Calculated properties

La$_{6}$SbAs$_{2}$P$_{3}$ (C2/m), antimony-121 Mössbauer spectra / r2SCAN+rVV10 / antimony isomer shift referenced to InSb: 0.91 mm/s / Sb Mössbauer quadrupole coupling constant e²qQ: -0.48 mm/s / zz component of the Sb electric-field-gradient tensor in its principal axis system: 1.08 ×10²¹ V/m² / electric field gradient asymmetry η at the antimony nucleus: 0.45
K2LaSbTe4 (P2/m), 121Sb Mössbauer spectrum / r2SCAN+rVV10 / antimony isomer shift referenced to InSb: -7.21 mm/s / Sb Mössbauer quadrupole coupling constant e²qQ: 1.12 mm/s / zz component of the Sb electric-field-gradient tensor in its principal axis system: 2.56 ×10²¹ V/m² / electric field gradient asymmetry η at the antimony nucleus: 0.98
Hf$_{2}$Zr$_{3}$Sb$_{3}$ (P6$_{3}$/mcm), antimony-121 Mössbauer spectra / DFT (r2SCAN) / antimony isomer shift referenced to InSb: 2.29 mm/s / Sb Mössbauer quadrupole coupling constant e²qQ: -2.98 mm/s / zz component of the Sb electric-field-gradient tensor in its principal axis system: 6.79 ×10²¹ V/m² / electric field gradient asymmetry η at the antimony nucleus: 0.45
Ba$_{8}$Bi$_{3}$SbBr$_{4}$ (R$\bar{3}$m), antimony-121 Mössbauer spectra / r2SCAN+rVV10 / antimony isomer shift referenced to InSb: 1.15 mm/s / Sb Mössbauer quadrupole coupling constant e²qQ: -2.60 mm/s / zz component of the Sb electric-field-gradient tensor in its principal axis system: 5.93 ×10²¹ V/m² / electric field gradient asymmetry η at the antimony nucleus: 0.00